Calculated properties

* Sc1 Te2 (Immm, no. 71), [010] axis strained uniaxially by +0.5%: SevenNet-l3i5 (machine-learned potential) energy relative to the unstrained cell 0.221 meV/atom, uniaxial stress, positive in tension 0.512 GPa
* Al1 Au2 Ga1 Y1 (P4/nmm, no. 129), ε_biax = -0.8% in the (001) plane: PBEsol (remark: doubtful) energy relative to the unstrained cell 0.868 meV/atom
* Ag2 Au2 Ba1 Se8 Sn2 Sr1 (P2, no. 3), ε_biax = +1% in the (001) plane: PET-MAD-S 1.6 (machine-learned potential) energy relative to the unstrained cell 0.707 meV/atom, mean in-plane stress, positive in tension 0.412 GPa
* Ga3 In1 P2 Sb2 (Cmm2, no. 35), [100] axis strained uniaxially by +1.5%: N12 energy relative to the unstrained cell 1.279 meV/atom, uniaxial stress, positive in tension 1.285 GPa
* Ir1 O4 Ru1 (Pmn21, no. 31), ε_biax = +2.4% in the (001) plane: PBEsol energy relative to the unstrained cell 11.82 meV/atom, mean in-plane stress, positive in tension 7.730 GPa
* Al5 As6 Ga1 (Pmm2, no. 25), ε_biax = +1.2% in the (001) plane: GFN1-xTB (tight binding) energy relative to the unstrained cell 1.472 meV/atom, mean in-plane stress, positive in tension 0.882 GPa
* CuAg3Mo2Te8 (F222), -1% biaxial strain in the (010) plane: r2SCAN+rVV10 energy relative to the unstrained cell 1.356 meV/atom, mean in-plane stress, positive in tension -0.674 GPa
* S5 Se1 Te1 Zn7 (R3m, no. 160), [0001] axis strained uniaxially by +0.5%: Stillinger-Weber (force field) energy relative to the unstrained cell 0.158 meV/atom, uniaxial stress, positive in tension 0.471 GPa
* O3 Si1 Zn1 (Ibam, no. 72), [001] axis strained uniaxially by +2%: MS1 energy relative to the unstrained cell 3.446 meV/atom, uniaxial stress, positive in tension 3.789 GPa
* Ce1 Co1 Ge1 H1 (P4/nmm, no. 129), ε_biax = -2.4% in the (110) plane: PBEsol energy relative to the unstrained cell 12.03 meV/atom, mean in-plane stress, positive in tension -5.506 GPa
* K1 Li1 O4 Zn3 (Cm, no. 8), ε_biax = +0.5% in the (001) plane: PET-MAD-S 1.6 (machine-learned potential) energy relative to the unstrained cell 0.254 meV/atom, mean in-plane stress, positive in tension 0.655 GPa
* Ag1 Sr5 (P4/mmm, no. 123), ε_biax = -1% in the (100) plane: PET-MAD-S 1.6 (machine-learned potential) energy relative to the unstrained cell 0.945 meV/atom, mean in-plane stress, positive in tension -0.348 GPa
* O5 Ta2 (Cmmm, no. 65), shear strain of +1.8% between the [001] and [100] directions: MACE-MPA-0 (machine-learned potential) energy relative to the unstrained cell 0.991 meV/atom, shear stress 1.241 GPa
* Ga3 Hf2 (Cmcm, no. 63), [010] axis strained uniaxially by +0.75%: PBEsol (remark: doubtful) energy relative to the unstrained cell 0.473 meV/atom
* L12 Ni3Al, (001) plane strained biaxially by +2%, remaining dimensions unchanged: EAM (force field) energy relative to the unstrained cell 11.13 meV/atom, mean in-plane stress, positive in tension 7.813 GPa
* As6 Ga4 In3 Sb1 (R3m, no. 160), ε_biax = -1% in the (0001) plane: PET-OMAD-S (machine-learned potential) energy relative to the unstrained cell 2.072 meV/atom, mean in-plane stress, positive in tension -1.258 GPa
* As4 La5 Sb1 (I4/mmm, no. 139), ε_biax = +1.5% in the (001) plane: PET-OMat-S (machine-learned potential) energy relative to the unstrained cell 6.274 meV/atom, mean in-plane stress, positive in tension 2.097 GPa
* Al1 As1 S1 Se3 (P1, no. 1), [010] axis strained uniaxially by +0.8%: OFR2 energy relative to the unstrained cell 0.021 meV/atom, uniaxial stress, positive in tension 0.118 GPa
* Hg1 Pb2 S5 Sn2 (Cm, no. 8), (001) plane strained biaxially by +1.5%, remaining dimensions unchanged: r²SCAN energy relative to the unstrained cell 2.731 meV/atom, mean in-plane stress, positive in tension 1.159 GPa
* SrMoO3 (Imma), +4.5% shear strain between [100] and [001]: r²SCAN energy relative to the unstrained cell 8.166 meV/atom, shear stress 4.577 GPa
* Cs2 F5 K1 O1 Sn1 (I4mm, no. 107), [110] axis strained uniaxially by -0.8%: CHGNet 0.3.0+D3(BJ) (machine-learned potential) energy relative to the unstrained cell 0.249 meV/atom, uniaxial stress, positive in tension -0.499 GPa
* Ge1 Ni4 Si3 Zr3 (Imm2, no. 44), ε_biax = -2% in the (001) plane: MACE-MPA-0 (machine-learned potential) energy relative to the unstrained cell 11.86 meV/atom, mean in-plane stress, positive in tension -6.661 GPa
* Co2 Ga3 Mg2 (C2/m, no. 12), (001) plane strained biaxially by +2%, remaining dimensions unchanged: PET-OMat-S (machine-learned potential) energy relative to the unstrained cell 6.298 meV/atom, mean in-plane stress, positive in tension 2.997 GPa
* CaIrO3-type Fe2O3, ε_biax = +2.4% in the (010) plane: PET-OMat-S (machine-learned potential) energy relative to the unstrained cell 12.10 meV/atom, mean in-plane stress, positive in tension 7.943 GPa